First-principles data

Ge4SeTe3 (Pmc21)
functional: rev-vdW-DF2
remark: doubtful
mean electron effective mass: 0.27 electron masses

alpha-CdP2, under biaxial strain of +2% in the (100) plane
functional: GGA-PBEsol
mean electron effective mass: 0.54 electron masses

Mg3SSe2 (P3m1)
functional: HSE
mean electron effective mass: 0.23 electron masses

rhombohedral KNbO3 (R3m), +0.75% shear strain between [11-20] and [1-100]
functional: r²SCAN
mean electron effective mass: 0.77 electron masses

CdFe2O4 (Imma)
functional: r²SCAN
mean electron effective mass: 1.75 electron masses

C10H14O4Pt (P-1), -2.4% biaxial strain in the (001) plane
functional: rVV10
mean electron effective mass: 2.33 electron masses

C6H9N3S2 (P21), under biaxial strain of -3% in the (001) plane
functional: DFT-LDA
mean electron effective mass: 2.18 electron masses

BrF2Na (R-3m)
functional: GGA-PBEsol
mean electron effective mass: 0.80 electron masses

Cd3HgS4 (R3m)
functional: GGA-PBEsol
mean electron effective mass: 0.06 electron masses

Rb3SbTe4 (I-43m)
functional: BEEF-vdW
mean electron effective mass: 0.57 electron masses

BiO6Sc2Ti (R3)
functional: r²SCAN
mean electron effective mass: 2.87 electron masses

O8S3Te (C2)
functional: HSE
remark: doubtful
mean electron effective mass: 1.86 electron masses

Al3AsInP2Sb (Cm), under biaxial strain of -2% in the (100) plane
functional: r²SCAN
remark: doubtful
mean electron effective mass: 0.33 electron masses

H2SSe3V2 (R3m)
functional: DFT-LDA
mean electron effective mass: 0.86 electron masses

SeTe4Zn5 (I-4)
functional: PBEsol+D3
mean electron effective mass: 0.09 electron masses

MoMnF5 (C2/c)
functional: vdW-DF-C09
mean electron effective mass: 1.94 electron masses

C6H12 (P21/c), at 3 gigapascals
functional: vdW-DF-cx
mean electron effective mass: 1.48 electron masses

C6H2F4O2 (P21/c), under biaxial strain of +3% in the (010) plane
functional: rVV10
mean electron effective mass: 0.62 electron masses

AlIn5P5Sb (Pmm2), +2% [100] uniaxial strain
functional: GLLB-SC
mean electron effective mass: 0.08 electron masses

YTaO4 (P-4m2), at 2.5 GPa
functional: GGA-PBEsol
remark: doubtful
mean electron effective mass: 0.65 electron masses

Al3Ga5Se5Te3 (P3m1)
functional: rev-vdW-DF2
mean electron effective mass: 0.12 electron masses

Br6CaK2Pb (Fm-3m)
functional: r²SCAN
mean electron effective mass: 0.46 electron masses

Cd3STe3Zn (R3m)
functional: r²SCAN
mean electron effective mass: 0.11 electron masses

Be3S3SeSn (Pmm2)
functional: mBEEF
remark: doubtful
mean electron effective mass: 0.77 electron masses

CaBePH (P3m1)
functional: r2SCAN+SOC
mean electron effective mass: 0.54 electron masses

corundum-type Mg4O9Ta2
functional: r²SCAN
mean electron effective mass: 1.27 electron masses

KRbS (Pnma)
functional: DFT-LDA
mean electron effective mass: 0.28 electron masses

BaFSbSe2 (P21/c)
functional: rVV10
mean electron effective mass: 0.41 electron masses

AgS2Sb (Pnma), at 3 gigapascals
functional: GGA-PBEsol
remark: doubtful
mean electron effective mass: 0.46 electron masses

O4SnSr2 (P42/ncm), under biaxial strain of +3.6% in the (001) plane
functional: GGA-PBEsol
mean electron effective mass: 0.40 electron masses

Cd2MgS2Se4Zn3 (Cm)
functional: r²SCAN
mean electron effective mass: 0.15 electron masses

Br6K2Ti (I4/m)
functional: HSE
remark: doubtful
mean electron effective mass: 2.27 electron masses